Formula	Case	Method	Remark	Wave number (harmonic) [cm⁻¹]
hydroxylated α-cristobalite SiO2(101) (single silanols, 4.9 OH/nm²)	band of the bend of OH bonded to Al (mixed with the motion of the slab's own bonds; the lower in wavenumber of 2 such; one mode per cell) at the reacting site before the step Al-O-H* + HfCl4 → Al-O-HfCl3* + HCl (earlier: AlMe3 monomer binds at O-H and loses Me as CH4, then H2O replaces the grafted group's Me with OH, releasing CH4 (twice)), 1.6 nm² cell	DFT (PBEsol)	such values missed their lab check in r2SCAN+rVV10; less sure, as it couples to atoms that were held	690